We ran PBEsol (partly with r2SCAN force constants) + T-matrix and Boltzmann transport on the Fe(C) defect in 3C-SiC (charge +2, 2 unpaired electrons, Fe relaxed off the site, like an interstitial beside a vacancy, no free-carrier scattering) (remark: the same calculation in r2SCAN missed its lab check on dopants that give free carriers; the defect's scattering is probably a little low; leaves out scattering by the defect's spin or reorientation; may not be converged in the phonon mesh; rough, as it's largely extrapolated to long waves; from a small supercell, whose images affect the defect strongly; rough, as it relaxed to another structure than r2SCAN's; that move may be an artifact of one k-point; rough, as its distortion may be an artifact of one k-point; sensitive to a small gap between the defect's levels) and found that its phonon heat conductivity for 1 × 10²¹ defects per cubic centimeter at room temperature is 52.0 W/m-K.